Within MACE-MPA-0+D3(BJ) (machine-learned potential), rhombohedral AlInO3 (R32) is found to have a second-order elastic constant C44 of 84.21 GPa, an ω_max(Γ) of the simulation cell of 671.9 cm⁻¹, a Voigt-Reuss-Hill Poisson ratio ν_VRH of 0.300, a longitudinal wave velocity of the polycrystalline aggregate of 7.283 km/s, a polycrystalline transverse sound velocity of 3.892 km/s and a Debye temperature from elastic constants of 588.3 K.
orthorhombic lithium gallate (Pna2_1) was studied in HSE06@PBE, where its computed Eg^dir equals 5.010 eV. Experiment gives LiGaO2 (Pna21) a band gap of 5.2 eV.
Within PBE+D3(BJ), monoclinic As3Br3Sb4 (C2/m) is found to have an average spacing between adjacent layers of 9.386 Å.
Neutral V_O in tetragonal InLiO (P4/mmm) ((001) biaxial strain ε = -1.5% (indexed on the ordered crystal's axes), 24 atoms per cell, elemental reference states) was studied in SCAN, where its E_form equals 2.01 eV.